Calculated properties

NbPt [P2/m], on the lattice of NbCu
functional: PBEsol
remark: without LO-TO splitting
highest phonon wavenumber at q = 0 (without LO–TO splitting): 285 cm^-1

NbRh2Zn [I4/mmm, #139]
functional: HSE06
remark: without LO-TO splitting
highest phonon wavenumber at q = 0 (without LO–TO splitting): 218 cm^-1

CdRh2Zn [Fm-3m]
functional: HISS
remark: without LO-TO splitting
highest phonon wavenumber at q = 0 (without LO–TO splitting): 217 cm^-1

dimanganese nitride [P6_3/mmc, #194], +2.4% equibiaxial strain in (0001)
functional: r2SCAN
remark: without LO-TO splitting
highest phonon wavenumber at q = 0 (without LO–TO splitting): 553 cm^-1

MgZnP [C2/m, #12]
functional: PBEsol
remark: without LO-TO splitting
highest phonon wavenumber at q = 0 (without LO–TO splitting): 343 cm^-1

In4GaSb3As2 [R3m, #160]
functional: r2SCAN
remark: without LO-TO splitting
highest phonon wavenumber at q = 0 (without LO–TO splitting): 243 cm^-1

ordered In0.25Al0.75Sb [Pmm2, #25]
functional: HISS
remark: without LO-TO splitting
highest phonon wavenumber at q = 0 (without LO–TO splitting): 343 cm^-1

ZnAgAsO4 [Cmcm, #63]
functional: MACE-MPA-0+D3(BJ) (machine-learned potential)
remark: without LO-TO splitting
highest phonon wavenumber at q = 0 (without LO–TO splitting): 814 cm^-1

MoTaS2Se2 [P-6m2, #187]
functional: r2SCAN+D3(BJ)
remark: without LO-TO splitting
highest phonon wavenumber at q = 0 (without LO–TO splitting): 401 cm^-1

HfSSe [P3m1, #156]
functional: r2SCAN+D3(BJ)
remark: without LO-TO splitting
highest phonon wavenumber at q = 0 (without LO–TO splitting): 324 cm^-1

InAl3P3As [Pm, #6]
functional: r2SCAN
remark: without LO-TO splitting
highest phonon wavenumber at q = 0 (without LO–TO splitting): 439 cm^-1

MnCu4In [F-43m]
functional: PET-OMat-S (machine-learned potential)
remark: without LO-TO splitting
highest phonon wavenumber at q = 0 (without LO–TO splitting): 319 cm^-1

magnesium metaphosphate [C2/m, #12]
functional: HSE06
remark: without LO-TO splitting
highest phonon wavenumber at q = 0 (without LO–TO splitting): 1304 cm^-1

NaHgSbS4 [I-4, #82], at the lattice parameters of NaHgPS4
functional: PBEsol
remark: without LO-TO splitting
highest phonon wavenumber at q = 0 (without LO–TO splitting): 374 cm^-1

K6Ag2IBr3 [C2]
functional: PET-MAD-S 1.6 (machine-learned potential)
remark: without LO-TO splitting
highest phonon wavenumber at q = 0 (without LO–TO splitting): 129 cm^-1

VTiGe [P-62m, #189]
functional: MACE-MPA-0 (machine-learned potential)
remark: without LO-TO splitting
highest phonon wavenumber at q = 0 (without LO–TO splitting): 328 cm^-1

Ni5Sn [C2/m, #12]
functional: HSE06
remark: without LO-TO splitting
highest phonon wavenumber at q = 0 (without LO–TO splitting): 280 cm^-1

Mg3ZnTe4 [P-43m], +3% biaxial strain in the (111) plane
functional: PBEsol
remark: without LO-TO splitting
highest phonon wavenumber at q = 0 (without LO–TO splitting): 261 cm^-1

IrB4 [R-3m]
functional: MACE-MPA-0 (machine-learned potential)
remark: doubtful: it relaxed to a cell whose proportions differ from the given one's by over 8%; without LO-TO splitting
highest phonon wavenumber at q = 0 (without LO–TO splitting): 851 cm^-1

LaAgTe [P4/nmm], +1.5% uniaxial strain along [100]
functional: HISS
remark: without LO-TO splitting
highest phonon wavenumber at q = 0 (without LO–TO splitting): 144 cm^-1

chalcopyrite beryllium silicon nitride, -1% equibiaxial strain in (110)
functional: PBEsol
remark: without LO-TO splitting
highest phonon wavenumber at q = 0 (without LO–TO splitting): 899 cm^-1

ZrSn2S4Se2 [P3m1, #156], pressure: 3 GPa
functional: rVV10
remark: without LO-TO splitting
highest phonon wavenumber at q = 0 (without LO–TO splitting): 334 cm^-1

LaLiBi2 [P4/nmm, #129], at the lattice parameters of LaPdBi2
functional: PBEsol
remark: without LO-TO splitting
highest phonon wavenumber at q = 0 (without LO–TO splitting): 373 cm^-1

Ta2TiC3 [I4/mmm]
functional: r2SCAN
remark: without LO-TO splitting
highest phonon wavenumber at q = 0 (without LO–TO splitting): 707 cm^-1